Computed values

At the ωB97M-V/SMD//B3LYP-D4 level, the first transition state in the aqueous cleavage of the Mo-O bond of MoO2(OH)-OMoO2OH (a cluster model of MoO3) by F⁻ (2 further explicit waters, etchant at 1 mol/L, a path on which the metal first binds the new group; at this point: Mo-F forms and H transfer) shows a Wiberg index of the scissile Mo–O bond to the leaving group of 0.87, an IAO partial charge of the central Mo of 1.94 e, an intrinsic atomic orbital (IAO) charge of the departing oxygen of -0.82 e and a Mo-F WBO (bond being formed) of 0.04.
According to ωB97M-V/SMD//B3LYP-D4, transition state 2 of the MoO₂(OH)-OMoO₂OH + H₂PO₄⁻ reaction in aqueous solution (Mo–O scission, cluster model of MoO₃) (3 further explicit waters, etchant at 1 mol/L, a path on which the metal first binds the new group; at this point: H transfer) has a Wiberg index of the scissile Mo–O bond to the leaving group of 0.27, an IAO partial charge of the central Mo of 1.89 e and an intrinsic atomic orbital (IAO) charge of the departing oxygen of -0.87 e.